Computed values

Compound  Symmetry  System  Functional  Vacuum work function [eV]
Nb-V-Sn compound Nb3V4Sn2  P-3m1, trigonal  (11-20) slab, d_slab = 6.7 Å  r²SCAN+SOC  4.35